Calculations on a surface Zn atom (bonded to 3 O, and to O of the adsorbate; 1.3 Å below the adsorbate-free surface's top heavy atom; one of 2 alike) beside the adsorbed product of the step OH* + tBuOH → OtBu* + H2O on hydroxylated w-ZnO(0001) with a bridging OH coverage of 5.6 nm⁻² (coverage 0.92 per nm²) with PBEsol ΔSCF on r2SCAN+rVV10 geometries (remark: the slab has an unscreened polarization field; the slab's own field lowers the top's lines by roughly 0.2 eV against the substrate's; the product may have lower forms) yield an E$_{B}$(Zn 2p3/2) − E$_{B}$(substrate Zn 2p3/2) of 0.18 eV.